{"formula": "(100)-oriented Fe2ZrSi2 surface", "sg": "#139", "case": "t_film = 5.7 Å", "xc": "PBEsol", "remark": "doubtful", "work function φ [eV]": 4.7}
{"formula": "SrSO3", "sg": "P21/m", "case": "(010) surface, 7.9 Å film", "xc": "vdW-DF2", "E_vac − E_CBM [eV]": 2.4}
{"formula": "KLaTi2O6", "sg": "#8", "case": "neutral O vacancy (V(O)) (site 2 of 4), 30-atom supercell, referenced to the pure elements", "xc": "MACE-MPA-0 (machine-learned potential)", "defect formation energy [eV]": 4.2}
{"formula": "(100)-oriented Zn3SeTe2 surface", "sg": "#44", "case": "t_film = 4.2 Å", "xc": "PBEsol", "E_vac − E_CBM [eV]": 3.1}
{"formula": "(010)-oriented TaVP2 surface", "sg": "#44", "case": "t_film = 9.9 Å", "xc": "r2SCAN", "work function φ [eV]": 4.8}
{"formula": "boron subarsenide", "sg": "#166", "case": "Ge dopant on a B site (Ge(B)) (next to 6 B), 1 out of 24", "xc": "MACE-MPA-0 (machine-learned potential)", "substitutional energy [eV]": 2.0}
{"formula": "SnHfO4", "sg": "#65", "xc": "MACE-MPA-0 (machine-learned potential)", "atomic volume [Å^3/atom]": 13}
{"formula": "SrBiS2F", "sg": "#129", "case": "2D form, 2-layer", "xc": "vdW-DF", "VBM depth below vacuum [eV]": 5.3}